{"compound": "reaction Ti(CH3)2Cp2* → Ti(CH3)2(Cp)* + (Cp)* on Si-terminated C54-TiSi2(111)", "method": "RPBE//rev-vdW-DF2", "remark": "a much lower path may exist; DFT didn't follow the whole path", "saddle-point energy with respect to the gaseous reactant [eV]": 1.91}
{"compound": "the reaction (CH3)2NNH2* → N(CH3)2* + NH2* on Cu(111)", "method": "RPBE//rev-vdW-DF2", "saddle-point energy with respect to the gaseous reactant [eV]": 1.04}
{"compound": "the reaction Ru(EtCp)2* → Ru(EtCp)* + (EtCp)* on Ru(0001) precovered with 7.5 NH per nm²", "system": "1.59 nm² cell", "method": "RPBE//rev-vdW-DF2", "remark": "a lower path, on which other bonds change too, may exist; the path may rise further; only an estimate, as no saddle converged", "saddle-point energy with respect to the gaseous reactant [eV]": 3.88}
{"compound": "surface reaction Al(C2H5)3(a) → Al(C2H5)2(a) + C2H5(a) on Al-terminated θ-CuAl2(001) in the presence of preadsorbed Cu (21.9 atoms nm⁻²)", "system": "surface cell area 1.46 nm²", "method": "RPBE//rev-vdW-DF2", "remark": "the layer has a lower arrangement that the search missed; the surface itself rearranges; counts from the reactant's rearranged layer; the layer is metastable", "saddle-point energy with respect to the gaseous reactant [eV]": 0.06, "change in apparent activation energy relative to the clean surface, both measured from the gas phase [eV]": -0.19}